Simulation summary

the HfO2 (001) facet (monoclinic, aminated, bridging NH2 density 3.8 nm⁻², bridging OH density 3.8 nm⁻²) after an areal HF uptake of 5.7 nm⁻² (surface area of 1.05 nm² per cell) was studied in r²SCAN+rVV10 (remark: a rebuilt layer, which a real surface needn't reach; the starting surface has a lower form), where its mean Bader charge before the modification (surface O bonded to 1 H of the added atoms) equals -1.29 e, its mean Bader charge after the modification (surface O bonded to 1 H of the added atoms) equals -1.31 e, its mean length of the intact back bonds to Hf before the modification (surface O bonded to 1 H of the added atoms) equals 1.999 Å and its mean length of the intact back bonds to Hf after the modification (surface O bonded to 1 H of the added atoms) equals 2.118 Å.